r2SCAN+rVV10 gives RbSe2SiTeTl [No. 12] a mean Bader charge on rubidium atoms of 0.82 e, a mean Bader charge on thallium atoms of 0.55 e, a mean Bader charge on silicon atoms of 1.68 e, a mean Bader charge on tellurium atoms of -0.69 e and a mean Bader charge on selenium atoms of -1.18 e.
r2SCAN+rVV10 gives Ag2Fr2Se4Zr [No. 21] a mean Bader charge on francium atoms of 0.80 e, a mean Bader charge on silver atoms of 0.20 e, a mean Bader charge on zirconium atoms of 1.86 e and a mean Bader charge on selenium atoms of -0.97 e.
r2SCAN+rVV10 gives C12H18N8O6 [P-1] a mean Bader charge on carbon atoms of 0.53 e, a mean Bader charge on hydrogen atoms of 0.18 e, a mean Bader charge on oxygen atoms of -0.58 e and a mean Bader charge on nitrogen atoms of -0.77 e.
r2SCAN+U predicts that CaCoO8Se2 [No. 148] has a mean Bader charge on calcium atoms of 1.72 e, a mean Bader charge on cobalt atoms of 1.51 e, a mean Bader charge on selenium atoms of 2.93 e and a mean Bader charge on oxygen atoms of -1.14 e.